Relaxed structures from a DFT study of the recoil ejection of AlF from the surface of AlN(0001), with three F for every four top Al atoms; 1 Al-F and 1 F-Al bonds to the surface and whose Al lies 1.69 Å below the highest atom

They can include metastable forms, forms that only their symmetry keeps from distorting, and reference structures, such as a clean host or a free molecule. Many lattices were held, and may come from another functional. Learned potentials proposed many of the starting structures, and made any amorphous part.

A slab (48 Al, 9 F, 9 H and 48 N atoms), relaxed in PBEsol with the first 57 atoms held:
114
Lattice="10.7517 0 0 -5.3759 9.3113 0 0 0 24.8" pbc="T T F"
H 1.787 0.009 2
H -0.885 1.552 2
H 1.787 3.095 2
H 7.163 3.113 2
H 4.49 4.655 2
H 1.787 6.216 2
H 7.163 6.198 2
H -0.886 7.759 2
H 1.787 9.302 2
N 7.169 0.002 3.023
N 4.48 1.552 3.022
N 9.854 1.552 3.023
N 1.793 3.105 3.023
N 7.169 3.102 3.023
N -0.896 4.656 3.022
N 4.478 4.656 3.023
N -3.583 6.209 3.023
N 1.793 6.206 3.023
N -0.898 7.759 3.023
N 4.48 7.759 3.022
N -3.583 9.309 3.023
Al 3.621 0.064 3.586
Al 0.896 1.552 3.617
Al 6.199 1.552 3.586
Al 3.621 3.04 3.586
Al -1.755 3.167 3.586
Al 0.823 4.655 3.586
Al 6.272 4.656 3.617
Al -1.755 6.144 3.586
Al 3.621 6.271 3.586
Al 0.896 7.759 3.617
Al 6.199 7.759 3.586
Al 3.621 9.248 3.586
N 3.584 0 5.481
N 8.96 0 5.481
N 0.896 1.552 5.481
N 6.272 1.552 5.481
N -1.792 3.104 5.481
N 3.584 3.104 5.481
N 0.896 4.656 5.481
N 6.272 4.656 5.481
N -1.792 6.207 5.481
N 3.584 6.207 5.481
N -4.48 7.759 5.481
N 0.896 7.759 5.481
Al 1.792 0 6.069
Al 7.168 0 6.069
Al -0.896 1.552 6.069
Al 4.48 1.552 6.069
Al 1.792 3.104 6.069
Al 7.168 3.104 6.069
Al -0.896 4.656 6.069
Al 4.48 4.656 6.069
Al -3.584 6.207 6.069
Al 1.792 6.207 6.069
Al -0.896 7.759 6.069
Al 4.48 7.759 6.069
N 4.513 1.564 7.932
N 1.784 3.066 7.931
N -0.923 4.633 7.932
N 4.457 4.678 7.931
N -3.592 6.239 7.932
N -0.859 7.747 7.931
N 1.793 0.003 7.971
N -0.892 1.554 8.011
N 7.165 3.108 7.971
N 1.79 6.209 7.971
N 4.481 7.758 8.011
N 1.788 9.309 8.011
Al 3.62 0 8.482
Al 3.584 3.104 8.489
Al 0.878 4.625 8.482
Al 6.254 4.686 8.492
Al -1.792 6.208 8.489
Al 8.96 0 8.642
Al 0.907 1.539 8.641
Al 6.277 1.567 8.634
Al 8.944 3.107 8.633
Al 3.569 6.205 8.633
Al 0.902 7.744 8.642
Al -4.469 7.772 8.633
N 3.72 0 10.311
N 3.583 3.105 10.335
N 0.829 4.539 10.31
N 6.204 4.774 10.318
N -1.792 6.208 10.335
N 8.96 0 10.562
N 0.958 1.526 10.589
N 6.264 1.619 10.584
N 8.907 3.144 10.583
N 3.532 6.167 10.582
N 0.888 7.692 10.59
N -4.417 7.785 10.583
Al 4.407 1.588 11.016
Al 1.859 3.151 11.016
Al 4.485 4.574 11.019
Al -0.89 4.737 11.016
Al -3.516 6.162 11.019
Al -0.97 7.724 11.018
Al 7.051 3.309 11.126
Al 1.676 6 11.125
Al -3.345 9.31 11.126
Al 7.146 0.001 11.161
Al -0.886 1.571 11.16
Al 4.492 7.74 11.156
F 3.109 1.367 12.338
F 5.323 3.558 12.34
F 2.32 4.393 12.336
F 7.697 4.922 12.339
F -0.054 5.746 12.34
F -2.272 7.946 12.338
F 6.94 0.004 12.835
F -0.785 1.752 12.834
F 4.595 7.557 12.831

A slab (48 Al, 9 F, 9 H and 48 N atoms), relaxed in RPBE with the first 57 atoms held:
114
Lattice="10.7517 0 0 -5.3759 9.3113 0 0 0 24.8" pbc="T T F"
H 1.787 0.009 2
H -0.885 1.552 2
H 1.787 3.095 2
H 7.163 3.113 2
H 4.49 4.655 2
H 1.787 6.216 2
H 7.163 6.198 2
H -0.886 7.759 2
H 1.787 9.302 2
N 7.169 0.002 3.023
N 4.48 1.552 3.022
N 9.854 1.552 3.023
N 1.793 3.105 3.023
N 7.169 3.102 3.023
N -0.896 4.656 3.022
N 4.478 4.656 3.023
N -3.583 6.209 3.023
N 1.793 6.206 3.023
N -0.898 7.759 3.023
N 4.48 7.759 3.022
N -3.583 9.309 3.023
Al 3.621 0.064 3.586
Al 0.896 1.552 3.617
Al 6.199 1.552 3.586
Al 3.621 3.04 3.586
Al -1.755 3.167 3.586
Al 0.823 4.655 3.586
Al 6.272 4.656 3.617
Al -1.755 6.144 3.586
Al 3.621 6.271 3.586
Al 0.896 7.759 3.617
Al 6.199 7.759 3.586
Al 3.621 9.248 3.586
N 3.584 0 5.481
N 8.96 0 5.481
N 0.896 1.552 5.481
N 6.272 1.552 5.481
N -1.792 3.104 5.481
N 3.584 3.104 5.481
N 0.896 4.656 5.481
N 6.272 4.656 5.481
N -1.792 6.207 5.481
N 3.584 6.207 5.481
N -4.48 7.759 5.481
N 0.896 7.759 5.481
Al 1.792 0 6.069
Al 7.168 0 6.069
Al -0.896 1.552 6.069
Al 4.48 1.552 6.069
Al 1.792 3.104 6.069
Al 7.168 3.104 6.069
Al -0.896 4.656 6.069
Al 4.48 4.656 6.069
Al -3.584 6.207 6.069
Al 1.792 6.207 6.069
Al -0.896 7.759 6.069
Al 4.48 7.759 6.069
N 1.793 0.002 7.997
N -0.893 1.552 8.037
N 4.511 1.561 7.955
N 1.783 3.069 7.954
N 7.165 3.108 7.997
N -0.919 4.634 7.955
N 4.46 4.678 7.954
N -3.593 6.236 7.954
N 1.79 6.209 7.997
N -0.861 7.75 7.954
N 4.48 7.76 8.038
N 1.791 9.309 8.037
Al 3.618 0 8.536
Al 3.584 3.104 8.532
Al 0.879 4.626 8.535
Al 6.255 4.685 8.544
Al -1.792 6.208 8.532
Al 8.96 0 8.697
Al 0.906 1.542 8.68
Al 6.275 1.565 8.672
Al 8.947 3.108 8.672
Al 3.571 6.203 8.672
Al 0.9 7.746 8.681
Al -4.47 7.769 8.672
N 3.704 0 10.384
N 3.584 3.105 10.391
N 0.837 4.552 10.383
N 6.212 4.76 10.39
N -1.792 6.208 10.391
N 8.959 0 10.641
N 3.54 6.167 10.649
N 0.954 1.533 10.656
N 6.259 1.611 10.652
N 8.915 3.144 10.65
N 0.883 7.7 10.657
N -4.422 7.778 10.65
Al 4.399 1.589 11.104
Al 1.865 3.156 11.105
Al 4.487 4.567 11.108
Al -0.887 4.744 11.104
Al -3.511 6.157 11.108
Al -0.978 7.723 11.106
Al 7.062 3.288 11.185
Al 1.688 6.021 11.184
Al -3.37 9.31 11.184
Al 7.141 0.001 11.255
Al -0.884 1.575 11.254
Al 4.494 7.736 11.25
F 3.138 1.39 12.465
F 5.29 3.572 12.467
F 2.325 4.358 12.462
F 7.701 4.959 12.465
F -0.087 5.732 12.466
F -2.245 7.924 12.464
F 6.931 0.003 12.947
F -0.779 1.761 12.946
F 4.599 7.55 12.942
